DFT results

orthorhombic Bi₂S₃, biaxially strained by +2.4% in the (001) plane
functional: r²SCAN+D3(BJ)
longest S bond length in the first coordination shell: 3.057 Å
ε_zz (z normal to the (001) plane): -1.524 %

Cd4HgS5 (Imm2), +2% biaxial strain in the (001) plane
functional: DFT-PBEsol
longest S bond length in the first coordination shell: 2.552 Å
ε_zz (z normal to the (001) plane): -3.047 %

SSeSn (No. 12), -0.5% strain applied along the [010] axis
functional: PBE+D3(BJ)
longest S bond length in the first coordination shell: 2.608 Å
average strain perpendicular to the loading direction: 0.152 %

S₃Se₅Sn₄ (No. 8), +3% strain applied along the [001] axis
functional: PBE+D3(BJ)
longest S bond length in the first coordination shell: 2.619 Å
average strain perpendicular to the loading direction: -0.276 %

FeLiO₈S₂ (No. 12), at 4 gigapascals
functional: DFT-PBEsol
longest S bond length in the first coordination shell: 1.501 Å
relative change in volume ΔV/V_0: -10.15 %

MgPbS₂ (No. 59), +1% strain applied along the [100] axis
functional: DFT-PBEsol
longest S bond length in the first coordination shell: 3.045 Å
average strain perpendicular to the loading direction: -0.279 %

Ge2SSe (Pmc21)
functional: rev-vdW-DF2
longest S bond length in the first coordination shell: 2.492 Å

Pb4S3Se (Pmmm), -1.2% biaxial strain in the (001) plane
functional: DFT-r2SCAN
longest S bond length in the first coordination shell: 3.018 Å
ε_zz (z normal to the (001) plane): 0.908 %

Pb₂S₃Se₃Sn₄ (No. 6), -1.5% strain applied along the [001] axis
functional: DFT-PBE
remark: doubtful
longest S bond length in the first coordination shell: 3.151 Å

olivine-type Al₂MgS₄, biaxially strained by +2.25% in the (010) plane
functional: DFT-PBEsol
longest S bond length in the first coordination shell: 2.648 Å
ε_zz (z normal to the (010) plane): -1.422 %

SSeW (No. 6), biaxially strained by -2.4% in the (001) plane
functional: PBE+D3(BJ)
longest S bond length in the first coordination shell: 2.403 Å
ε_zz (z normal to the (001) plane): 0.880 %

Mo2CoS4 (C2/m), +1.5% biaxial strain in the (001) plane
functional: DFT-PBEsol
longest S bond length in the first coordination shell: 2.562 Å
ε_zz (z normal to the (001) plane): -1.127 %